Compound & Case & Functional & Remark & Change in Si 2p binding energy on introducing the defect (initial-state model, 2-atom average at 1.6 Å from the defect centre) [eV] & Initial-state Si 2p BE with the defect minus that without it, for one atom 2.9 Å from the defect center [eV] & Change in Si 2p binding energy on introducing the defect (initial-state model, 2-atom average at 3.0 Å from the defect centre) [eV] & Change in Si 2p binding energy on introducing the defect (initial-state model, 2-atom average at 3.2 Å from the defect centre) [eV] & Initial-state Si 2p BE with the defect minus that without it, for one atom 3.3 Å from the defect center [eV] & Change in Si 2p binding energy on introducing the defect (initial-state model, 4-atom average at 3.8 Å from the defect centre) [eV] \\
\hline
SiO2 on Si(110) & interstitial H (charge +1; 7.6 Å into the Si from the interface; nearest its centre are H at 0.0 Å, Si at 1.6 Å and Si at 1.6 Å) in a stack & PBEsol on HSE06 geometries & atoms' shifts narrowly missed their lab check; one small model of the interface & 0.95 & 0.35 & 0.35 & 0.36 & 0.40 & 0.29 \\